Relaxed structures from a DFT study of S on O's site next to Zr on Si's site in SiO2 (P3221)

They can include metastable forms and reference structures, such as a clean host or a free molecule. Learned potentials proposed many of the starting structures, and made any amorphous part.

A periodic cell (O95SSi47Zr, charge +2), relaxed in HSE06:
144
Lattice="-12.2981 4.2602 0 -2.4596 -12.7805 0 7.3788 4.2602 10.8321" pbc="T T T"
Si -13.493 -6.321 0.022
Si -1.141 -1.995 0.013
Si -8.554 2.141 0.031
Si -11.007 -1.987 0.09
O -4.593 -10.294 0.612
O -12.027 -6.055 0.623
O -7.084 -6.045 0.571
O -4.63 -1.841 0.643
O -7.152 2.464 0.731
O -2.195 -5.968 0.797
O -9.621 -1.696 0.841
O -12.035 2.335 0.79
O -9.547 -6.81 1.06
O -4.625 -6.818 1.104
O -12.057 -2.63 1.148
O -7.105 -2.451 1.069
O -4.615 1.866 1.096
O -2.176 -11.065 1.213
O -9.569 1.496 1.151
O -2.134 -2.479 1.299
Si -10.979 -6.552 1.741
Si -6.075 -6.503 1.727
Si -3.653 -10.834 1.802
Si -1.204 -6.797 1.812
Si -6.039 2.035 1.814
Si -8.489 -2.232 1.855
Si -3.677 -2.131 1.851
Si -10.934 1.883 1.877
O -1.796 -8.188 2.307
O -11.503 -7.925 2.401
O -6.423 0.604 2.448
O -1.739 0.551 2.417
O -6.576 -7.81 2.501
O -8.918 -3.657 2.468
O -3.827 -3.608 2.611
O 0.615 -3.733 2.664
O -5.938 -5.25 2.752
O -10.853 -5.419 2.884
Zr -1.573 -3.965 2.893
O -3.659 -9.796 3.038
O 1.513 -1.266 3.007
O -8.285 -1.144 3.026
O -3.627 -1.054 3.012
O -5.964 3.157 2.967
O -1.177 -5.807 3.119
Si -9.942 -4.279 3.544
Si -2.665 -8.669 3.6
Si -7.537 -8.456 3.624
Si -5.045 -4.263 3.608
Si -7.349 0.024 3.629
Si -9.905 4.232 3.602
Si -2.677 0.111 3.653
O -10.92 -3.086 4.049
O -3.519 -7.458 4.227
O -8.509 -7.318 4.216
O -5.905 -3.06 4.191
O 1.405 1.062 4.242
O -3.601 1.284 4.216
S 1.33 -4.131 4.26
O -8.221 1.219 4.251
O -1.475 -2.973 4.455
O -1.672 -9.226 4.732
O -4.164 -4.992 4.716
O -9.113 -4.848 4.805
O -6.432 -0.585 4.806
O -8.926 3.685 4.751
O -4.169 3.748 4.83
O -1.794 -0.469 4.873
Si 1.312 -6.199 5.153
Si -3.688 -6.38 5.409
Si -8.576 -6.243 5.413
Si -6.044 -2.008 5.43
Si 1.304 2.182 5.401
Si -8.439 2.307 5.419
Si -3.627 2.359 5.432
Si -1.273 -1.81 5.596
O -9.62 -1.733 5.984
O -2.153 2.557 6.045
O -7.118 -6.03 6.065
O -2.311 -5.976 6.103
O 0.253 -1.647 6.054
O 2.733 2.466 6.084
O 0.17 -6.533 6.22
O -4.627 -1.89 6.163
O -7.064 2.568 6.196
O -4.719 -6.89 6.522
O -7.165 -2.524 6.46
O 2.733 -2.48 6.452
O 0.272 1.675 6.527
O -4.589 1.819 6.607
O -7.088 6.014 6.58
O -2.15 -2.303 6.839
Si -1.169 -6.463 7.118
Si -8.592 -2.235 7.147
Si 1.305 -2.222 7.149
Si -6.13 -6.559 7.223
Si -1.16 1.997 7.189
Si 3.761 1.984 7.227
Si -6.033 1.993 7.288
Si -3.657 -2.222 7.404
O 0.781 -3.626 7.732
O -1.585 -7.883 7.765
O 3.217 -7.867 7.846
O -1.737 0.638 7.833
O -6.52 0.57 7.86
O 3.287 0.594 7.879
O -4.201 4.886 7.956
O -4.064 -3.626 8.07
O -5.984 -5.414 8.344
O -1.007 -5.419 8.324
O 3.813 -5.351 8.278
O -0.994 3.119 8.337
O 1.438 -1.184 8.374
O 3.857 3.1 8.396
O -3.699 -1.03 8.484
O -5.971 3.038 8.522
Si -0.097 -4.244 8.937
Si -0.048 4.272 8.938
Si 2.316 -8.517 9.014
Si -7.501 -0.031 8.989
Si -2.635 0.05 9.038
Si 2.347 -0.032 9.02
Si -5.089 -4.318 9.105
Si -5.088 4.229 9.123
O -1.053 -3.13 9.589
O 1.392 1.106 9.639
O -0.993 5.379 9.633
O 1.383 -7.393 9.67
O -6.079 -3.216 9.727
O 3.947 -3.091 9.653
O -3.464 1.253 9.703
O -6.075 5.348 9.771
O 0.881 -4.842 10.077
O -1.675 -0.626 10.141
O 0.91 3.653 10.085
O -6.648 -0.706 10.173
O 3.273 -0.614 10.217
O 5.708 3.625 10.211
O -4.276 -5.016 10.31
O -4.19 3.681 10.355
Si 1.332 -6.217 10.776
Si -1.158 -2.022 10.753
Si 3.782 -2.014 10.825
Si 1.292 2.252 10.751

A periodic cell (O95SSi47Zr, charge +1, net moment 1 μB), relaxed in HSE06:
144
Lattice="-12.2981 4.2602 0 -2.4596 -12.7805 0 7.3788 4.2602 10.8321" pbc="T T T"
Si -8.419 -6.329 0.033
Si -11.059 -2.153 0.026
Si -1.18 -2.035 0.01
O -4.633 -10.214 0.582
O -6.941 -6.058 0.584
O -2.183 -5.997 0.558
O -9.582 -1.933 0.601
O -4.653 -1.761 0.648
O -7.1 2.507 0.605
O -12.033 2.493 0.659
O -11.546 -5.757 0.837
S -1.833 -11.347 1.033
O -7.096 -2.528 1.118
O -9.563 1.764 1.106
O -4.631 1.839 1.148
O -4.548 -6.737 1.226
O -12.076 -2.542 1.196
O -2.204 -2.486 1.171
O -9.291 -6.834 1.296
Si -3.74 -10.766 1.788
Si -6.025 -6.529 1.832
Si -1.248 -6.482 1.783
Si -8.536 -2.296 1.787
Si -3.664 -2.275 1.814
Si -10.999 2 1.79
Si -6.097 2.047 1.78
Si -10.723 -6.537 1.977
O -11.445 -7.9 2.43
O -1.751 -7.857 2.446
O 0.783 -3.635 2.448
O -6.594 0.664 2.436
O -1.903 0.663 2.376
O -6.553 -7.911 2.462
O -9.003 -3.661 2.498
O -4.175 -3.653 2.468
O -1.161 -5.333 2.907
O -8.47 -1.112 2.881
O 1.4 -1.132 2.935
O -6.045 3.181 2.925
O -3.539 -9.691 2.953
O -6.037 -5.402 2.984
O -3.614 -1.186 3.009
O -10.671 -5.554 3.242
Si -7.544 -8.497 3.597
Si -2.641 -8.519 3.609
Si -5.091 -4.276 3.641
Si -0.18 -4.25 3.588
Si -7.534 0.01 3.569
Si -2.704 -0.006 3.604
Si -9.973 4.28 3.566
Si -9.852 -4.26 3.731
O -3.615 -7.418 4.247
O -8.449 -7.322 4.223
O -8.483 1.131 4.234
O 1.377 1.173 4.176
O -10.871 -3.151 4.285
O -6.006 -3.145 4.331
O -1.075 -3.095 4.269
O -3.633 1.096 4.31
O 0.727 -4.926 4.732
O -6.588 -0.63 4.713
O -1.639 -0.568 4.679
O -1.705 -9.147 4.761
O -4.155 -4.919 4.788
O -4.199 3.617 4.773
O -9.088 3.661 4.751
O -8.869 -4.774 4.899
Si -3.625 -6.304 5.412
Si 1.292 -6.266 5.411
Si -8.488 -6.249 5.431
Si -6.101 -1.98 5.437
Si -1.099 -1.917 5.365
Si -3.685 2.247 5.434
Si 1.265 2.237 5.388
Si -8.551 2.28 5.364
O -7.075 2.591 5.932
O -2.145 -6.077 5.997
O 0.351 -1.67 6.008
O -7.025 -6.128 6.071
O -4.648 -1.756 6.138
O -9.568 -1.701 6.061
O -2.229 2.489 6.077
O 2.698 2.456 6.077
O 0.22 1.7 6.504
O -7.092 6.036 6.536
O -4.572 -6.842 6.601
O 0.305 -6.785 6.573
O 2.779 -2.463 6.565
O -7.116 -2.38 6.617
O -2.097 -2.316 6.579
O -4.676 1.758 6.614
Si -6.164 2.066 7.143
Si -6.032 -6.61 7.23
Si -1.159 -6.537 7.187
Si -3.572 -2.34 7.173
Si -8.584 -2.177 7.244
Si 1.32 -2.194 7.195
Si -1.195 1.998 7.206
Si 3.758 2 7.201
O -3.911 -3.819 7.7
O -6.817 0.709 7.716
O 0.741 -3.566 7.807
O -1.676 -7.902 7.863
O 3.241 -7.827 7.897
O -1.782 0.637 7.895
O 3.289 0.625 7.895
O -4.113 4.821 7.908
O -5.948 -5.445 8.341
O -1.1 -5.376 8.306
O -6.103 3.149 8.33
O 3.839 3.144 8.331
O 3.709 -5.306 8.405
O 1.376 -1.084 8.365
O -1.067 3.098 8.371
O -3.58 -1.294 8.51
Si -4.944 -4.316 8.86
Si 4.521 -4.026 8.933
Si 2.311 -8.523 9.014
Si -0.154 -4.253 8.957
Si 2.29 0.065 9.03
Si -5.091 4.19 9.021
Si -0.161 4.269 9.015
Si -2.554 -0.095 9.073
O -5.737 -2.969 9.247
O 3.577 -2.876 9.534
O 1.337 1.239 9.585
O -1.117 5.415 9.622
O 1.357 -7.429 9.706
O -1.091 -3.159 9.682
O -5.976 5.315 9.742
O -3.7 0.8 9.826
O -4.127 -4.857 10.14
O 0.802 -4.891 10.08
Zr -5.262 -1.313 10.13
O -6.77 -0.143 10.135
O -4.149 3.417 10.079
O 5.717 3.589 10.138
O -1.591 -0.698 10.193
O 0.74 3.686 10.219
O 3.14 -0.479 10.295
Si 1.279 -6.247 10.789
Si 3.692 -1.895 10.824
Si 1.279 2.289 10.81
Si -1.172 6.528 10.79

A periodic cell (O95SSi47Zr, charge +2), relaxed in HSE06:
144
Lattice="-12.2981 4.2602 0 -2.4596 -12.7805 0 7.3788 4.2602 10.8321" pbc="T T T"
Si -13.495 -6.309 0.025
Si -1.09 -2.001 0.036
Si -11.028 -1.978 0.129
O -4.58 -10.298 0.617
O -2.167 -6.217 0.562
O -12.028 -6.029 0.623
O -7.092 -6.024 0.589
O -4.554 -1.876 0.693
O -11.941 2.308 0.746
O -7.045 2.537 0.683
O -9.596 -1.702 0.798
O -4.639 -6.877 1.057
O -9.55 -6.812 1.066
O -7.063 -2.38 1.116
O -9.434 1.563 1.108
O -4.58 1.801 1.111
O -2.164 -11.064 1.223
O -12.035 -2.551 1.262
O -2.025 -2.438 1.378
Si -10.982 -6.539 1.737
Si -6.053 -6.491 1.72
Si -3.64 -10.829 1.813
Si -1.261 -6.808 1.761
Si -8.484 -2.216 1.842
Si -10.805 1.914 1.817
Si -6.005 2.042 1.813
Si -3.595 -2.148 1.913
O -1.752 -8.206 2.354
O -11.513 -7.909 2.397
O -1.719 0.559 2.438
O -6.564 -7.777 2.524
O -8.9 -3.649 2.452
O -6.502 0.644 2.452
O -11.461 0.482 2.569
O -5.849 -5.226 2.711
O -3.718 -3.62 2.654
O -10.844 -5.41 2.883
O -3.654 -9.788 3.043
O -1.425 -5.742 2.993
Zr -1.332 -3.86 3.005
O 1.543 -1.27 2.989
O -8.38 -1.117 3.023
O -3.601 -1.033 3.048
O -5.919 3.157 2.969
Si -9.917 -4.279 3.528
Si -2.663 -8.667 3.621
Si -7.523 -8.438 3.636
Si -4.964 -4.256 3.6
Si -7.419 0.034 3.627
Si -9.899 4.243 3.605
Si -2.671 0.15 3.678
O -10.902 -3.077 4.03
O -5.832 -3.025 4.133
O -3.538 -7.465 4.235
O -8.52 -7.314 4.215
O -3.602 1.337 4.208
S 0.983 -4.115 4.279
O 1.403 1.056 4.256
O -8.351 1.181 4.264
O -1.672 -2.851 4.538
O -8.917 3.686 4.745
O -1.699 -9.237 4.774
O -4.217 -5.001 4.79
O -9.101 -4.843 4.8
O -6.497 -0.592 4.791
O -1.793 -0.355 4.938
O -4.171 3.782 4.861
Si 1.386 -6.236 5.167
Si -3.698 -6.392 5.424
Si -8.579 -6.245 5.419
Si -6.014 -2.004 5.384
Si 1.282 2.166 5.427
Si -8.477 2.298 5.426
Si -3.628 2.386 5.449
Si -1.329 -1.72 5.658
O -9.528 -1.812 5.941
O 0.227 -1.662 6.049
O -7.124 -6.045 6.08
O -2.291 -6.022 6.089
O -4.607 -1.802 6.128
O 2.706 2.466 6.118
O -2.162 2.588 6.082
O 0.221 -6.441 6.229
O -7.073 2.516 6.163
O -7.091 -2.609 6.422
O 2.703 -2.437 6.483
O 0.244 1.631 6.536
O -4.711 -6.91 6.556
O -4.596 1.82 6.608
O -7.109 6.011 6.569
O -2.154 -2.172 6.949
Si -1.143 -6.459 7.113
Si -8.516 -2.335 7.114
Si -6.129 -6.566 7.238
Si 1.271 -2.202 7.172
Si -1.168 2.008 7.216
Si 3.75 1.97 7.241
Si -6.045 1.982 7.28
Si -3.697 -2.153 7.41
O 0.772 -3.624 7.742
O -1.477 -7.901 7.757
O -9.042 -3.691 7.816
O -6.524 0.562 7.864
O 3.265 0.577 7.878
O -1.793 0.683 7.885
O -4.112 -3.583 8.009
O -4.213 4.891 7.981
O 3.873 -5.457 8.24
O -1.024 -5.407 8.317
O -0.922 3.133 8.349
O -5.98 -5.415 8.356
O 1.365 -1.151 8.384
O 3.878 3.067 8.427
O -3.784 -0.994 8.522
O -5.998 3.049 8.496
Si 0.051 4.268 8.937
Si 2.358 -8.553 9.018
Si -0.1 -4.254 8.952
Si -7.521 -0.076 8.957
Si 2.334 -0.045 9.031
Si -5.08 -4.298 9.079
Si -2.689 0.059 9.073
Si -5.111 4.22 9.131
O 3.794 -3.197 9.536
O -1.041 -3.137 9.613
O -0.873 5.411 9.601
O 1.439 -7.407 9.657
O -6.067 -3.216 9.742
O 1.426 1.1 9.701
O -3.538 1.23 9.767
O -6.092 5.333 9.804
O 0.866 -4.883 10.083
O -1.705 -0.637 10.143
O 1.004 3.655 10.094
O -4.19 -4.974 10.243
O -6.678 -0.703 10.178
O 3.273 -0.692 10.175
O 5.757 3.615 10.223
O -4.209 3.675 10.362
Si 3.743 -2.127 10.732
Si 1.351 -6.249 10.781
Si -1.159 -2.018 10.763
Si 1.364 2.262 10.799
Si -1.058 6.462 10.801

A periodic cell (O95SSi47Zr), relaxed in HSE06:
144
Lattice="-12.2981 4.2602 0 -2.4596 -12.7805 0 7.3788 4.2602 10.8321" pbc="T T T"
Si -11.012 -1.96 0.071
Si -6.017 -1.972 0.068
Si -1.169 -1.956 0.065
O -2.158 -6.315 0.428
O -11.992 2.77 0.528
O -4.625 -10.297 0.606
O -7.128 -6.054 0.643
O -12.047 -5.985 0.616
O -7.025 2.51 0.645
O -4.564 -1.75 0.74
O -9.556 -1.715 0.71
O -2.192 -11.052 1.125
O -9.597 -6.814 1.114
O -4.649 -6.799 1.099
O -4.601 1.719 1.107
O -9.514 1.911 1.09
O -12.023 -2.466 1.231
O -7.067 -2.46 1.189
O -2.054 -2.501 1.329
Si -10.999 2.128 1.637
Si -1.271 -6.763 1.695
Si -3.647 -10.827 1.773
Si -11.043 -6.534 1.754
Si -6.082 -6.524 1.776
Si -8.525 -2.231 1.836
Si -6.03 1.982 1.801
Si -3.556 -2.22 1.91
O -11.642 0.711 2.002
O -1.701 -8.188 2.307
O -11.618 -7.898 2.381
O -9.042 -3.628 2.446
O -1.717 0.578 2.422
O -6.57 -7.889 2.468
O -4.035 -3.633 2.511
O -6.556 0.612 2.468
O -1.523 -5.708 2.881
O -10.909 -5.435 2.919
O -5.961 -5.374 2.9
O -3.613 -9.765 2.987
O 1.349 -1.191 2.952
O -8.438 -1.121 2.999
O -5.932 3.094 2.964
O -3.534 -1.109 3.078
Zr -0.529 -4.148 3.393
Si -2.622 -8.639 3.564
Si -7.511 -8.512 3.616
Si -9.985 -4.296 3.57
Si -5.012 -4.29 3.613
Si -7.484 0.003 3.644
Si -10.024 4.236 3.576
Si -2.636 0.099 3.662
O -3.512 -7.454 4.19
O -8.488 -7.386 4.219
O -10.984 -3.198 4.201
O -3.593 1.272 4.212
O -5.928 -3.146 4.272
O -1.454 -2.766 4.343
O 1.316 1.069 4.262
O -8.37 1.166 4.306
O -1.689 -9.21 4.746
O -9.049 -4.906 4.732
O -9.021 3.66 4.694
O -4.102 -4.968 4.755
O -6.584 -0.666 4.803
O -4.141 3.721 4.83
O -1.716 -0.31 4.93
S 1.186 -4.485 5.024
Si -3.584 -6.361 5.374
Si -8.527 -6.277 5.388
Si -5.992 -2.024 5.427
Si 1.272 2.196 5.414
Si -8.503 2.322 5.419
Si -3.628 2.324 5.442
Si 1.404 -6.474 5.476
Si -1.223 -1.723 5.54
O -7.064 -6.053 6.027
O -2.124 -6.118 6.018
O -4.531 -1.699 6.021
O 0.304 -1.628 6.046
O 2.741 2.43 6.023
O -9.401 -2.303 6.055
O -2.178 2.541 6.106
O -7.064 2.598 6.084
O -4.609 -6.851 6.522
O 0.329 -6.947 6.58
O -6.894 -2.59 6.643
O 2.773 -2.352 6.594
O 0.271 1.74 6.594
O -4.631 1.801 6.594
O -7.069 6.027 6.556
O -2.091 -2.219 6.802
Si -1.111 -6.575 7.195
Si -6.046 -6.536 7.186
Si 1.299 -2.149 7.213
Si 3.773 2.018 7.189
Si -6.082 2.06 7.243
Si -8.372 -2.462 7.264
Si -3.621 -2.135 7.278
Si -1.175 2.006 7.254
O -4.107 -3.561 7.827
O -1.654 -7.915 7.892
O 0.808 -3.509 7.913
O -1.738 0.646 7.905
O -6.625 0.677 7.861
O 3.297 0.665 7.908
O -4.145 4.921 7.909
O -8.786 -3.777 8.093
O 3.848 -5.442 8.234
O -5.91 -5.387 8.305
O -1.002 -5.384 8.275
O 3.832 3.206 8.275
O 1.346 -1.022 8.367
O -1.044 3.1 8.434
O -6.007 3.166 8.413
O -3.699 -1.039 8.457
Si -7.582 -0.033 8.946
Si 2.307 -8.525 9.048
Si -5.013 -4.236 8.973
Si -0.136 -4.23 8.992
Si 2.347 0.033 9.042
Si -2.665 0.033 9.076
Si -0.106 4.246 9.062
Si -5.072 4.297 9.071
O 1.39 -7.306 9.56
O 3.667 -3.232 9.557
O -5.984 -3.151 9.659
O -1.129 -3.151 9.653
O 1.463 1.17 9.75
O -1.036 5.399 9.683
O -3.556 1.177 9.757
O -6 5.428 9.756
O -4.012 -4.84 10.084
O -6.674 -0.665 10.122
O 3.277 -0.685 10.146
O 0.766 -4.862 10.175
O -1.713 -0.647 10.185
O -4.139 3.661 10.217
O 0.849 3.657 10.225
O 5.442 3.588 10.34
Si 3.707 -2.121 10.723
Si 1.3 -6.251 10.781
Si -6.112 -2.015 10.797
Si -1.197 -2.035 10.812
Si -1.081 6.574 10.783

A periodic cell (O95SSi47Zr), relaxed in HSE06:
144
Lattice="-12.2981 4.2602 0 -2.4596 -12.7805 0 7.3788 4.2602 10.8321" pbc="T T T"
Si -11.016 -1.965 0.073
Si -6.02 -1.977 0.071
Si -1.172 -1.961 0.068
O -2.162 -6.32 0.431
O -11.995 2.766 0.531
O -4.629 -10.303 0.608
O -7.132 -6.059 0.646
O -12.05 -5.99 0.619
O -7.029 2.505 0.648
O -4.567 -1.756 0.743
O -9.56 -1.721 0.712
O -2.196 -11.057 1.128
O -9.6 -6.819 1.117
O -4.653 -6.805 1.102
O -4.604 1.714 1.111
O -9.518 1.906 1.091
O -12.028 -2.472 1.233
O -7.071 -2.465 1.192
O -2.057 -2.504 1.332
Si -11.002 2.123 1.639
Si -1.276 -6.768 1.698
Si -3.651 -10.832 1.776
Si -11.047 -6.538 1.757
Si -6.086 -6.529 1.779
Si -8.528 -2.236 1.839
Si -6.034 1.977 1.804
Si -3.559 -2.225 1.912
O -11.645 0.705 2.004
O -1.705 -8.194 2.31
O -11.621 -7.903 2.384
O -1.721 0.573 2.425
O -6.574 -7.893 2.472
O -9.045 -3.633 2.45
O -4.037 -3.638 2.514
O -6.559 0.608 2.472
O -1.527 -5.713 2.883
O -10.912 -5.44 2.922
O -5.964 -5.378 2.902
O -3.617 -9.769 2.989
O 1.346 -1.197 2.955
O -8.442 -1.125 3.001
O -5.936 3.089 2.967
O -3.538 -1.114 3.081
Zr -0.533 -4.152 3.394
Si -2.626 -8.644 3.567
Si -7.515 -8.517 3.619
Si -9.989 -4.3 3.573
Si -5.015 -4.295 3.616
Si -7.489 -0.002 3.647
Si -10.028 4.231 3.579
Si -2.64 0.094 3.665
O -3.517 -7.459 4.193
O -8.492 -7.391 4.223
O -10.987 -3.202 4.204
O -3.597 1.268 4.215
O -5.931 -3.15 4.274
O -1.457 -2.77 4.345
O 1.312 1.064 4.265
O -8.375 1.161 4.309
O -1.694 -9.215 4.749
O -9.053 -4.911 4.736
O -9.025 3.656 4.698
O -4.106 -4.973 4.758
O -6.59 -0.671 4.806
O -4.145 3.717 4.834
O -1.72 -0.315 4.934
S 1.18 -4.488 5.027
Si -3.588 -6.366 5.377
Si -8.531 -6.282 5.392
Si -5.997 -2.029 5.429
Si 1.267 2.191 5.417
Si -8.507 2.317 5.422
Si -3.632 2.319 5.445
Si 1.4 -6.478 5.478
Si -1.227 -1.728 5.542
O -7.069 -6.058 6.03
O -2.128 -6.123 6.021
O -4.536 -1.703 6.024
O 0.299 -1.633 6.049
O 2.737 2.425 6.026
O -9.404 -2.304 6.056
O -2.182 2.536 6.109
O -7.069 2.593 6.087
O -4.613 -6.856 6.525
O 0.326 -6.95 6.582
O -6.899 -2.596 6.645
O 2.769 -2.357 6.597
O 0.267 1.734 6.596
O -4.635 1.796 6.596
O -7.074 6.023 6.56
O -2.096 -2.225 6.804
Si -1.114 -6.581 7.198
Si -6.05 -6.541 7.189
Si 1.294 -2.155 7.216
Si 3.768 2.013 7.192
Si -6.086 2.054 7.246
Si -8.377 -2.467 7.266
Si -3.625 -2.141 7.281
Si -1.179 2.001 7.256
O -4.112 -3.566 7.829
O -1.657 -7.921 7.895
O 0.804 -3.515 7.916
O -1.742 0.641 7.908
O -6.629 0.672 7.864
O 3.292 0.659 7.91
O -4.149 4.915 7.911
O -8.793 -3.782 8.092
O 3.846 -5.449 8.238
O -5.915 -5.393 8.309
O -1.006 -5.39 8.278
O 3.826 3.199 8.28
O 1.341 -1.028 8.37
O -1.047 3.095 8.436
O -6.011 3.161 8.416
O -3.702 -1.045 8.46
Si -7.586 -0.039 8.949
Si -5.017 -4.241 8.976
Si -0.141 -4.235 8.995
Si 2.342 0.027 9.045
Si 2.302 -8.53 9.05
Si -2.669 0.028 9.078
Si -0.109 4.241 9.064
Si -5.075 4.292 9.073
O 1.385 -7.312 9.563
O 3.664 -3.238 9.559
O -5.987 -3.157 9.663
O -1.133 -3.155 9.656
O -1.039 5.395 9.685
O -3.56 1.172 9.759
O 1.459 1.165 9.753
O -6.003 5.423 9.759
O -4.015 -4.845 10.087
O -6.677 -0.67 10.125
O 3.273 -0.69 10.148
O 0.762 -4.867 10.178
O -1.717 -0.652 10.188
O -4.142 3.655 10.219
O 0.845 3.652 10.228
O 5.44 3.583 10.341
Si 3.703 -2.127 10.725
Si 1.296 -6.257 10.784
Si -6.116 -2.02 10.8
Si -1.201 -2.04 10.815
Si -1.084 6.569 10.785

A periodic cell (O95SSi47Zr, charge -2), relaxed in HSE06:
144
Lattice="-12.2981 4.2602 0 -2.4596 -12.7805 0 7.3788 4.2602 10.8321" pbc="T T T"
Si -6.119 -10.546 0.04
Si -11.071 -1.987 0.066
Si -6.083 -1.972 0.057
O -2.213 -6.238 0.527
O -12.088 -5.965 0.594
O -11.992 2.539 0.611
O -7.013 2.5 0.608
O -4.678 -10.279 0.704
O -7.189 -6.071 0.661
O -9.602 -1.742 0.674
O -4.661 -1.708 0.764
O -2.223 -11.02 1.126
O -9.65 -6.866 1.081
O -4.705 -6.856 1.07
O -2.169 -2.461 1.14
O -9.486 1.92 1.136
O -12.07 -2.49 1.22
O -7.142 -2.476 1.169
O -4.627 1.606 1.174
Si -11.092 -6.583 1.714
Si -10.974 1.983 1.747
Si -3.657 -10.822 1.824
Si -1.291 -6.659 1.788
Si -6.12 -6.552 1.765
Si -8.6 -2.256 1.828
Si -6.073 1.946 1.798
Si -3.597 -2.247 1.851
O -11.379 0.53 2.237
O -1.73 -8.126 2.333
O -11.716 -7.954 2.269
O -4.075 -3.662 2.445
O -9.139 -3.643 2.431
O -6.692 0.613 2.439
O -1.702 0.561 2.441
O -6.618 -7.901 2.483
O -10.869 -5.586 2.936
O -5.964 -5.408 2.89
O -3.584 -9.77 3.042
O -1.438 -5.617 2.969
O -3.529 -1.167 3.045
O 1.326 -1.232 2.988
O -8.521 -1.137 2.986
O -5.953 3.055 2.958
Si -10.023 4.2 3.545
Si -7.526 -8.568 3.631
Si -2.589 -8.63 3.601
Si -9.991 -4.4 3.588
Si -5.013 -4.309 3.582
Si -7.576 -0.011 3.641
Si -2.638 0.027 3.652
Zr -0.082 -4.388 3.798
O -5.935 -3.166 4.237
O -3.603 1.209 4.189
O -8.507 -7.498 4.306
O -3.479 -7.462 4.258
O -11.059 -3.523 4.327
O -1.227 -2.845 4.318
O 1.364 1.054 4.264
O -8.433 1.127 4.372
O -8.893 -4.978 4.628
O -8.922 3.662 4.585
O -4.114 -4.971 4.741
O -6.58 -0.673 4.718
O -1.642 -9.231 4.753
O -4.107 3.655 4.8
O -1.773 -0.405 4.926
Si 1.206 -6.356 5.199
Si -8.483 -6.312 5.398
Si -3.536 -6.323 5.397
Si -6.043 -2.034 5.379
Si 1.317 2.174 5.421
Si -3.597 2.259 5.415
Si -8.466 2.36 5.424
Si -1.171 -1.801 5.521
S 1.178 -4.016 5.833
O -9.489 -2.148 5.758
O -7.005 -6.121 6.017
O -2.097 -6.033 6.048
O -4.6 -1.719 6.019
O -6.949 2.576 5.958
O 2.772 2.388 6.061
O -2.139 2.485 6.052
O 0.22 -1.403 6.203
O 0.364 -6.92 6.544
O -7.027 -2.545 6.541
O -4.545 -6.821 6.565
O 0.301 1.737 6.593
O -4.573 1.757 6.599
O -7.028 6.108 6.602
O -2.146 -2.343 6.71
O 2.923 -2.056 6.724
Si -8.561 -2.326 7.029
Si -6.004 -6.572 7.196
Si -1.024 -6.497 7.187
Si -3.638 -2.171 7.232
Si 1.316 -2.205 7.168
Si -6.052 2.039 7.182
Si -1.146 2.005 7.233
Si 3.805 2.041 7.243
O -4.18 -3.565 7.824
O -6.626 0.672 7.8
O -1.629 -7.8 7.939
O -8.959 -3.633 7.892
O -1.73 0.687 7.942
O -4.08 4.86 7.894
O 3.396 0.699 8
O 3.745 -5.34 8.073
O -5.937 -5.43 8.331
O -0.885 -5.296 8.251
O 1.347 -0.928 8.281
O -5.997 3.152 8.349
O -1.032 3.168 8.347
O 3.822 3.228 8.332
O 0.999 -3.287 8.393
O -3.669 -1.052 8.398
Si -7.624 -0.033 8.857
Si 2.333 -8.463 8.999
Si -5.042 -4.265 8.983
Si 2.335 0.034 9.024
Si -5.07 4.275 9.029
Si -0.113 4.297 9.034
Si -0.092 -4.182 9.098
Si -2.681 0.033 9.063
O 1.411 -7.314 9.644
O 3.733 -3.209 9.57
O -5.994 5.437 9.649
O -6.026 -3.222 9.702
O -1.225 -3.182 9.674
O -3.611 1.154 9.739
O 1.454 1.191 9.737
O -1.089 5.398 9.688
O -6.727 -0.742 10.005
O -4.019 -4.851 10.08
O -1.76 -0.65 10.197
O 3.218 -0.686 10.181
O -4.193 3.641 10.217
O 0.784 3.662 10.217
O 5.677 3.66 10.181
O 0.641 -4.909 10.352
Si 3.69 -2.11 10.742
Si -1.248 -2.051 10.804
Si -6.152 -2.027 10.774
Si 6.223 2.29 10.819
Si -1.096 6.569 10.795
